Simulation summary

DFT (LDA) run on cubic HfCo5 (F-43m), nickel at the cobalt position (16-fold site), 1 in 20 finished: D(E) averaged from about 0.4 eV below to about 0.4 eV above EF = 1.385 states/eV per atom, electron spin polarization in an energy window around EF = -66.78 %, net spin magnetization integrated over the cell = 24.96 Bohr magnetons, largest atomic spin magnetic moment = 1.658 Bohr magnetons
DFT (LDA) run on monoclinic ZrO2(0 1 0) surface (C2/m), 10.4 Å film finished: ionisation energy = 6.0 eV
MACE-MPA-0 (machine-learned potential) run on rhombohedral RbLi2SbBr6(10-10) surface (R-3), 7.9 Å film finished: surface energy γ = 0.1 J/m2
r2SCAN+rVV10 run on trigonal Mg7Pd2Ag(11-20) surface (P3m1), 9.2 Å film finished: electron work function = 3.7 eV
PET-OMat-S (machine-learned potential) run on tetragonal Hf2CoNi3Si4 (P-4m2) finished: elastic stiffness coefficient c44 = 93.53 GPa, isotropic Poisson ratio (VRH) = 0.316
r2SCAN+rVV10 run on zinc-blende MgSe (F-43m), Hf substituting for Mg, 1 in 27 (remark: doubtful: the moment doesn't fit the electron count, so bands are partly filled on this k-mesh) finished: net spin magnetization integrated over the cell = 1.752 Bohr magnetons, largest atomic spin magnetic moment = 0.929 Bohr magnetons
DFT-PBEsol run on trigonal Ag2HPO4 (P3_112), cadmium at the silver position (5-fold site), 1 in 6 finished: substitution energy E_sub = -0.8 eV
r2SCAN+rVV10 run on BaCaSn2O6 (Pmn21), neutral O vacancy (site 1 of 4), 40-atom cell, from the pure elements finished: formation energy E_f = 4.6 eV
DFT (LDA) run on ScInGaN3 (C2), neutral In-on-Ga antisite (site 2 of 2), 36-atom cell, from the pure elements (remark: doubtful: it includes the strain energy of another functional's geometry) finished: formation energy E_f = 0.5 eV
DFT-r2SCAN run on Co2Pd3Ni (P3m1), (11-20) surface, 7.9 Å film finished: surface energy γ = 1.8 J/m2
r2SCAN+D3(BJ)-ATM run on half-Heusler TiPdGe, neutral titanium antisite on the germanium site, 24-atom cell, from the pure elements finished: formation energy E_f = 3.0 eV
DFT-r2SCAN run on tetragonal TaCuZn2 (P4mm), mercury at the zinc position (next to 4 Ta and 8 Zn), 1 in 16 finished: substitution energy E_sub = 0.8 eV
DFT-r2SCAN run on ScPt2In, (110)-oriented film, about 7 Å thick finished: D(E) averaged from about 0.2 eV below to about 0.2 eV above EF = 0.349 states/eV per atom
DFT-HSE06 run on cubic LaRhSi(0 0 1) surface (P2_13), 12.7 Å film finished: D(E) averaged from about 0.2 eV below to about 0.2 eV above EF = 0.450 states/eV per atom
optB86b-vdW run on tetragonal MoRh4(1 1 0) surface (I4/m), 4.3 Å film finished: electron work function = 4.8 eV
r2SCAN+D3(BJ)+SOC run on trigonal Sn4S5Te3 (P3m1), neutral interstitial sulfur, 36-atom cell, from the pure elements (remark: doubtful: it includes the strain energy of another functional's geometry) finished: formation energy E_f = 0.3 eV
DFT-r2SCAN run on tetragonal YSc4(1 1 0) surface (I4/m), 15.5 Å film finished: D(E) averaged from about 0.2 eV below to about 0.2 eV above EF = 1.832 states/eV per atom
DFT (LDA) run on SnPb5S3Te2Se (Cm) (remark: doubtful: it includes the strain energy of another functional's geometry) finished: energy relative to the composition-weighted average of SnPb5S3Te3 and SnPb5S3Se3 in their Cm forms = -6.871 meV/atom
r2SCAN+rVV10 run on monoclinic SnGeBi4Te8 (P2/m), two-dimensional structure, 1 layer finished: mh* (harmonic average over directions) = 0.426 m_e
DFT-r2SCAN run on MnSi2 (I4/mmm), (001) surface, 11.0 Å film (remark: doubtful) finished: local orbital moment on the most magnetic species = 0.010 Bohr magnetons
DFT-r2SCAN run on monoclinic Ca4Bi4O8IBr3 (Cm) (remark: doubtful: it includes the strain energy of another functional's geometry) finished: enthalpy of formation = -2.1 eV/atom
r2SCAN+rVV10 run on α-MoB2(11-20) surface, 7.5 Å film finished: D(E) averaged from about 0.2 eV below to about 0.2 eV above EF = 0.640 states/eV per atom
DFT-PBEsol run on tetragonal YMn2B2(1 0 0) surface (I4/mmm), 5.1 Å film finished: D(E) averaged from about 0.2 eV below to about 0.2 eV above EF = 0.873 states/eV per atom, electron spin polarization in an energy window around EF = -17.72 %, largest atomic spin magnetic moment = 2.580 Bohr magnetons
DFT-r2SCAN run on tetragonal Co3Si(1 0 0) surface (I4/mmm), 7.1 Å film finished: D(E) averaged from about 0.2 eV below to about 0.2 eV above EF = 0.779 states/eV per atom, electron spin polarization in an energy window around EF = -55.29 %, largest atomic spin magnetic moment = 1.882 Bohr magnetons